DFT results

ordered Hf0.5Ti0.5Te2 (P2/m, No. 10) by PET-OMat-S (machine-learned potential) (remark: doubtful: it includes the strain energy of another functional's geometry) → energy relative to the P2/c structure 1.06 meV/atom